DLPNO-CCSD(T)/CBS//B3LYP-D4 plus ωB97M-V/SMD solvation run on transformation of CH₃C(O)OOH plus Si(OH)(CH₃)(OSiH₃)₂ into CH₃COOH plus Si(OH)(OCH₃)(OSiH₃)₂ under aqueous conditions, undissociated molecules at 1 mol/L in pure water, no explicit solvent (remark: checked against only a few measurements) finished: Gibbs energy of reaction at 25 °C = -332.9 kJ/mol
r²SCAN-D4/SMD//B3LYP-D4 run on reaction in water with HCl and W(O)₂(OH)(NHW(O)₂(OH)) as reactants and W(O)₂(OH)(NH₂) and W(O)₂Cl(OH) as products, undissociated molecules at 1 mol/L in pure water, no explicit solvent (remark: checked against only a few measurements) finished: Gibbs energy of reaction at 25 °C = -62.7 kJ/mol
r²SCAN-D4/SMD//B3LYP-D4 run on transformation of HOCl plus SiH(GeH₃)₃ into HCl plus Si(OH)(GeH₃)₃ under aqueous conditions, undissociated molecules at 1 mol/L in pure water, no explicit solvent (remark: checked against only a few measurements) finished: Gibbs energy of reaction at 25 °C = -311.4 kJ/mol
ωB97M-V/SMD//B3LYP-D4 run on the aqueous reaction H2O + Ta(O)(OH)2(NHTa(O)(OH)2) → Ta(O)(OH)2(NH2) + Ta(O)(OH)3, undissociated molecules at 1 mol/L in pure water, no explicit solvent (remark: checked against only a few measurements) finished: Gibbs energy of reaction at 25 °C = -48.8 kJ/mol, electronic energy of reaction = -28.2 kJ/mol
DLPNO-CCSD(T)/CBS//B3LYP-D4 plus ωB97M-V/SMD solvation run on the aqueous reaction H2O + Si(OH)2(CH2OH)(OSiH3) → Si(OH)3(CH2OH) + SiH3(OH), undissociated molecules at 1 mol/L in pure water, no explicit solvent (remark: checked against only a few measurements) finished: Gibbs energy of reaction at 25 °C = 8.3 kJ/mol
ωB97M-V/SMD//B3LYP-D4 run on aqueous-phase conversion of H₃PO₄ and Ta(O)(OH)₂(NHTa(O)(OH)₂) to Ta(O)(OH)₂(OP(O)(OH)₂) and Ta(O)(OH)₂(NH₂), undissociated molecules at 1 mol/L in pure water, no explicit solvent (remark: checked against only a few measurements) finished: Gibbs energy of reaction at 25 °C = -52.5 kJ/mol, electronic energy of reaction = -52.9 kJ/mol
PBE0-D3(BJ)/SMD//B3LYP-D4 run on the aqueous reaction NH2OH + H16Si10 (SMILES [SiH2]1[SiH]2[SiH2][SiH]3[SiH2][SiH]1[SiH2][SiH]([SiH2]2)[SiH2]3) → H17NOSi10 (SMILES NO[SiH]1[SiH]2[SiH2][SiH]3[SiH2][SiH]([SiH2]2)[SiH2][SiH]1[SiH2]3) + H2, undissociated molecules at 1 mol/L in pure water, no explicit solvent (remark: checked against only a few measurements) finished: Gibbs energy of reaction at 25 °C = -29.7 kJ/mol
LC-ωPBE-D3(BJ)/SMD//B3LYP-D4 run on transformation of H₂O plus GeF(OH)₂(GeH₃) into GeH₄ plus GeF(OH)₃ under aqueous conditions, undissociated molecules at 1 mol/L in pure water, no explicit solvent (remark: checked against only a few measurements) finished: Gibbs energy of reaction at 25 °C = -0.4 kJ/mol
ωB97M-V/C-PCM//B3LYP-D4 run on the aqueous reaction NH2OH + Ge(OH)3(SiH3) → Ge(OH)3(ONH2) + SiH4, undissociated molecules at 1 mol/L in pure water, no explicit solvent (remark: checked against only a few measurements) finished: Gibbs energy of reaction at 25 °C = -21.6 kJ/mol
DLPNO-CCSD(T)/CBS//B3LYP-D4 plus ωB97M-V/SMD solvation run on transformation of HBr plus Cd(OH)(SH)(H₂O)₂ into H₂S plus CdBr(OH)(H₂O)₂ under aqueous conditions, undissociated molecules at 1 mol/L in pure water, no explicit solvent (remark: checked against only a few measurements) finished: Gibbs energy of reaction at 25 °C = -65.5 kJ/mol
ωB97M-V/C-PCM//B3LYP-D4 run on aqueous reaction H3PO4 + Zn(OH)(SH)(H2O)2 → Zn(OH)(OP(O)(OH)2)(H2O)2 + H2S, undissociated molecules at 1 mol/L in pure water, no explicit solvent (remark: checked against only a few measurements) finished: Gibbs energy of reaction at 25 °C = -4.9 kJ/mol
LC-ωPBE-D3(BJ)/SMD//B3LYP-D4 run on transformation of HF plus SiH₃(OH) into SiH₂F(OH) plus H₂ under aqueous conditions, undissociated molecules at 1 mol/L in pure water, no explicit solvent (remark: checked against only a few measurements; the continuum hydrates HF too weakly) finished: Gibbs energy of reaction at 25 °C = -112.5 kJ/mol
PBE0-D3(BJ)/SMD//B3LYP-D4 run on aqueous reaction H14F2Si10 (SMILES F[Si]1(F)[SiH]2[SiH2][SiH]3[SiH2][SiH]([SiH2]2)[SiH2][SiH]1[SiH2]3) + NH2OH → H17F2NOSi10 (SMILES NO[Si](F)(F)[SiH]1[SiH2][SiH]2[SiH2][SiH2][SiH2][SiH]([SiH2]2)[SiH2]1), undissociated molecules at 1 mol/L in pure water, no explicit solvent (remark: checked against only a few measurements) finished: Gibbs energy of reaction at 25 °C = -45.5 kJ/mol
LC-ωPBE-D3(BJ)/SMD//B3LYP-D4 run on the aqueous reaction HCl + Ga(OH)2(NHGaF(OH)(H2O))(H2O) → Ga(OH)2(NH2)(H2O) + GaFCl(OH)(H2O), undissociated molecules at 1 mol/L in pure water, no explicit solvent (remark: checked against only a few measurements) finished: Gibbs energy of reaction at 25 °C = -60.7 kJ/mol
r²SCAN-D4/SMD//B3LYP-D4 run on conversion of In(OH)₂(NHInCl₂(H₂O))(H₂O) into InCl₂(OOH)(H₂O) and In(OH)₂(NH₂)(H₂O) by reaction with H₂O₂ in water, undissociated molecules at 1 mol/L in pure water, no explicit solvent (remark: checked against only a few measurements) finished: Gibbs energy of reaction at 25 °C = 15.4 kJ/mol
PBE0-D3(BJ)/SMD//B3LYP-D4 run on transformation of HF plus SiF₃(CH₂NH₂) into CH₃(NH₂) plus SiF₄ under aqueous conditions, undissociated molecules at 1 mol/L in pure water, no explicit solvent (remark: checked against only a few measurements; the continuum hydrates HF too weakly) finished: Gibbs energy of reaction at 25 °C = -110.4 kJ/mol
ωB97M-V/C-PCM//B3LYP-D4 run on aqueous reaction C6H16Si4 (SMILES C1[SiH]2C[SiH]3C[SiH]1C[SiH](C2)C3) + HF → C6H17FSi4 (SMILES C[SiH]1C[SiH]2C[SiH](F)C[SiH](C1)C2), undissociated molecules at 1 mol/L in pure water, no explicit solvent (remark: checked against only a few measurements) finished: Gibbs energy of reaction at 25 °C = -96.9 kJ/mol
ωB97M-V/SMD//B3LYP-D4 run on the aqueous reaction H2O2 + Hf(OH)(OSiH3)3 → Hf(OH)(OOH)(OSiH3)2 + SiH3(OH), undissociated molecules at 1 mol/L in pure water, no explicit solvent (remark: checked against only a few measurements) finished: Gibbs energy of reaction at 25 °C = 12.3 kJ/mol, electronic energy of reaction = 12.7 kJ/mol
PBE0-D3(BJ)/SMD//B3LYP-D4 run on transformation of NH₂OH plus GeH(OH)₂(SiH₃) into GeH(OH)₂(ONH₂) plus SiH₄ under aqueous conditions, undissociated molecules at 1 mol/L in pure water, no explicit solvent (remark: checked against only a few measurements) finished: Gibbs energy of reaction at 25 °C = -15.5 kJ/mol
ωB97M-V/SMD//B3LYP-D4 run on transformation of Si(OH)₂(NH₂)(NHSiH₃) plus H₂O₂ into SiH₃(NH₂) plus Si(OH)₂(NH₂)(OOH) under aqueous conditions, undissociated molecules at 1 mol/L in pure water, no explicit solvent (remark: checked against only a few measurements) finished: Gibbs energy of reaction at 25 °C = -18.3 kJ/mol, electronic energy of reaction = -13.6 kJ/mol
DLPNO-CCSD(T)/CBS//B3LYP-D4 plus ωB97M-V/SMD solvation run on transformation of HF plus SiF₃(CH₂F) into CH₃F plus SiF₄ under aqueous conditions, undissociated molecules at 1 mol/L in pure water, no explicit solvent (remark: checked against only a few measurements; the continuum hydrates HF too weakly) finished: Gibbs energy of reaction at 25 °C = -140.0 kJ/mol
ωB97M-V/SMD//B3LYP-D4 run on transformation of CH₃C(O)OOH plus Ge(GeH₃)₃(OGeH₃) into CH₃COOH plus Ge(GeH₃)₂(OGeH₃)₂ under aqueous conditions, undissociated molecules at 1 mol/L in pure water, no explicit solvent (remark: checked against only a few measurements) finished: Gibbs energy of reaction at 25 °C = -369.2 kJ/mol, electronic energy of reaction = -374.0 kJ/mol
PBE0-D3(BJ)/SMD//B3LYP-D4 run on transformation of S(O)₂(OH)(OOH) plus SiH(SiH₃)₂(OSiH₃) into H₂SO₄ plus SiH(SiH₃)(OSiH₃)₂ under aqueous conditions, undissociated molecules at 1 mol/L in pure water, no explicit solvent (remark: checked against only a few measurements) finished: Gibbs energy of reaction at 25 °C = -523.1 kJ/mol
DLPNO-CCSD(T)/CBS//B3LYP-D4 plus ωB97M-V/SMD solvation run on the aqueous reaction SiF3(CH2Cl) + H2O → CH3Cl + SiF3(OH), undissociated molecules at 1 mol/L in pure water, no explicit solvent (remark: checked against only a few measurements) finished: Gibbs energy of reaction at 25 °C = -113.4 kJ/mol